Computed values

crystal; system; theory; remark; result
Se_N at an interfacial N dangling bond with Al2Ga back-bonds in SiO2 on the polar faces of Al0.25Ga0.75N; depth 1.0 Å in the Al0.25Ga0.75N, N-polar (000-1) face against SiO2, interface 2; TASK; "one site in one model; one charge is only metastable; includes a wider rearrangement of the stack; its depth differs with its charge; the same calculation in HSE06 missed its lab check"; "(+2/+1) charge transition level above the VBM of Al0.25Ga0.75N -0.29 eV; (+2/0) charge transition level above the VBM of Al0.25Ga0.75N -0.19 eV"
Si dangling bond with three N back-bonds where P replaces the Si, near the Si3N4/Al0.25Ga0.75N interface on the polar faces; interface 2, Al0.25Ga0.75N (000-1) (N face)/amorphous Si3N4, d = 1.0 Å into the Si3N4; DFT-HSE06; "one site in one model; a metastable level; the defect moves or rebonds away from this site; this method missed its lab check"; (+2/+1) charge transition level above the VBM of Al0.25Ga0.75N 2.07 eV